Computed values

Zr2V3Pt (space group P63/mmc), (10-10) surface, 8.8 Å film
functional: HSE
work function: 3.54 eV

GePt8(100) surface (space group I4/mmm, No. 139), d_slab = 8.3 Å
functional: GGA-PBEsol
work function: 5.19 eV

CaNi2P4(010) surface (space group Fddd, No. 70), d_slab = 6.9 Å
functional: r²SCAN+rVV10
work function: 3.97 eV

GaMn3, (10-10) film, film thickness ~9 Å
functional: HSE
remark: not the ground state; doubtful: the result may owe much to the strain of another method's geometry
work function: 4.62 eV